DFT (PBEsol) gives orthorhombic ZrSnS4 (110) [Imma, No. 74] (7.7-Å-thick slab) an ionization energy of 6.2 eV.
r2SCAN+rVV10 gives the point defect Mn_Nb (12-fold site) in tetragonal Nb3B2 [P4/mbm, No. 127] (doped with 4.17% manganese) a density of states within about 0.4 eV of the Fermi level of 0.305 states/eV per atom.
PET-OMAD-S (machine-learned potential) gives monoclinic Hf2TiN3 (100) [P21/m, No. 11] (10.8-Å-thick slab) a surface energy of 2.8 J/m².
MACE-MPA-0 (machine-learned potential) predicts that orthorhombic BaPdSb2 [Cmcm, No. 63] has a formation energy of -0.8 eV per atom.